Computed values

Be on Ga's site next to Mn on Ga's site in wurtzite GaN (P63mc) (charge +1, spin 1, about Cs symmetry, nucleus: Ga with 4 N at 1.92 to 2.04 Å, 3.19 Å from the atom with the most spin, mean of 2 alike) was studied in DD-PBE0 on HSE06 geometries (remark: the isotropic part lacks core polarization), where its isotropic hf interaction constant a of ⁶⁹Ga equals 28.1 MHz and its dipolar hyperfine coupling T(⁶⁹Ga) (A∥ = A_iso + 2T) equals 2.44 MHz. Within DFT-HSE06, C on O's site next to Ti on Ga's site in β-Ga2O3 (C2/m) (charge 0, spin 1/2, on the Ga site with 6 O at a mean 2.00 Å and the O site with 3 Ga at a mean 1.87 Å, about Cs symmetry, nucleus: Ga with 4 O at 1.83 to 1.87 Å, 3.32 Å from the atom with the most spin, mean of 2 alike) (remark: this charge is never the stable one; the isotropic part lacks core polarization) is found to have an isotropic hf interaction constant a of ⁶⁹Ga of -7.62 MHz and a dipolar hyperfine coupling T(⁶⁹Ga) (A∥ = A_iso + 2T) of 0.30 MHz.